{"compound": "ordered Al0.5Ga1.5O3", "space_group": "Cm", "method": "DFT-PBEsol", "mean distance to the nearest neighbour [Å]": 1.836, "lattice constant a [Å]": 12.20, "lattice constant b [Å]": 3.022, "lattice constant c [Å]": 5.763, "mean distance from the Al site to its 6 nearest neighbours [Å]": 2.201}